Calculated properties

interstitial C near the interface of SiO2 on the polar faces of 4H-SiC, 2.4 Å into the 4H-SiC from interface 2, the C face, (000-1), of 4H-SiC against SiO2, bonded to 2 C at charge +2, bonded to 2 C + 2 Si at charge -2
functional: TASK
remark: one site in one model; the same calculation in HSE06 missed its lab check
+2/+1 CTL referenced to the 4H-SiC VBM: 0.95 eV
+1/0 CTL referenced to the 4H-SiC VBM: 1.17 eV
0/-1 CTL referenced to the 4H-SiC VBM: 2.49 eV